Computed values

RPBE predicts that TiCrFe₂S₄ (space group P2/m) (remark: doubtful: it includes the strain energy of another functional's geometry) has an energy of mixing ΔE_mix (reference states: TiFeS₂ and CrFeS₂, both in space group P3̄m1) of -2.014 meV/atom.